Computed values

When tungsten aluminium boride MAB phase is calculated with DFT-r2SCAN, the calculated energy band gap is 0.00 eV.
We ran DFT-r2SCAN on cubic PMW and found that its calculated density is 9.42 g/cm3, its energy relative to competing phases is 16 meV atom⁻¹ and its cohesive energy (E_coh) is 5.32 eV per atom. In experiments on Pb2MgWO6 (C2221), the density is 9190 kg/m³.